- β-CoAl (110) surface, t_film = 10.0 Å: GGA-PBE (remark: doubtful: it includes the strain energy of another functional's geometry) surface energy 2.11 J/m²
- zircon-type BNbO4 (110) surface, t_film = 8.9 Å: PW91 (remark: doubtful: it includes the strain energy of another functional's geometry) surface energy 1.22 J/m²
- InAlAsBi (11-20) surface in R3m, #160, t_film = 15.6 Å: PET-OMAD-S (machine-learned potential) surface energy 0.44 J/m²
- C40 NbSi2 (0001) surface in P6_222, #180, t_film = 8.8 Å: LDA (remark: doubtful: it includes the strain energy of another functional's geometry) surface energy 2.57 J/m²
- TaGeSi in P3212, (0001) surface, 11.1 Å film: PET-MAD-S 1.6 (machine-learned potential) surface energy 1.97 J/m²
- rock-salt CeS (110) surface, t_film = 7.9 Å: MACE-MPA-0 (machine-learned potential) surface energy 1.09 J/m²
- CuPt-ordered InGaSb2 (11-20) surface in R3m, #160, t_film = 6.8 Å: GGA-PBE surface energy 0.39 J/m²
- TiSb2 (101) surface in I4/mcm, #140, t_film = 4.3 Å: GGA-PBEsol surface energy 1.09 J/m²
- L12 ZrIr3 in Pm-3m, (111) surface, 13.8 Å film: GGA-PBEsol (remark: doubtful: it includes the strain energy of another functional's geometry) surface energy 2.71 J/m²
- NiAs-type NiS (10-10) surface, t_film = 11.9 Å: SevenNet-0 (machine-learned potential) surface energy 0.14 J/m²
- B19 MoPt (100) surface, t_film = 4.5 Å: WC (remark: doubtful: it includes the strain energy of another functional's geometry) surface energy 2.50 J/m²
- Cu2SeBr in R3m, (11-20) surface, 7.7 Å film: rSCAN (remark: doubtful: it includes the strain energy of another functional's geometry) surface energy 0.31 J/m²
- CdHgZnTe3 (010) surface in Imm2, #44, t_film = 4.6 Å: GGA-PBE surface energy 0.13 J/m²
- ZrHf3O8 (100) surface in Cmmm, #65, t_film = 10.3 Å: GGA-PBEsol surface energy 1.22 J/m²
- Ni2TlS2 (101) surface in I4/mmm, #139, t_film = 3.6 Å: GGA-PBEsol surface energy 0.46 J/m²
- In4GaAs2Sb3 (11-20) surface in R3m, #160, t_film = 6.8 Å: revPBE+D3(BJ) (remark: doubtful: it includes the strain energy of another functional's geometry) surface energy 0.61 J/m²
- chalcopyrite MgSiN2 in I-42d, (110) surface, 4.9 Å film: AM05 (remark: doubtful: it includes the strain energy of another functional's geometry) surface energy 2.09 J/m²
- W2MoN3 (010) surface in Cm, #8, t_film = 4.3 Å: GGA-PBE surface energy 1.93 J/m²
- InGaP2 (11-20) surface in P3m1, #156, t_film = 6.0 Å: LDA (remark: doubtful: it includes the strain energy of another functional's geometry) surface energy 0.80 J/m²
- CoAgCu3 in Imm2, (010) surface, 7.2 Å film: GGA-PBEsol surface energy 1.74 J/m²
- cubic SbNa3 (110) surface, t_film = 10.7 Å: AM05 (remark: doubtful: it includes the strain energy of another functional's geometry) surface energy 0.39 J/m²
- Fe5Ni (11-20) surface in R-3m, #166, t_film = 7.8 Å: MEAM (force field) surface energy 1.02 J/m²
- AuCuSb2 (10-10) surface in P-3m1, #164, t_film = 7.5 Å: GGA-PBEsol (remark: doubtful: it includes the strain energy of another functional's geometry) surface energy 0.49 J/m²
- VWN2 (100) surface in Imm2, #44, t_film = 5.6 Å: PET-OMat-S (machine-learned potential) surface energy 2.53 J/m²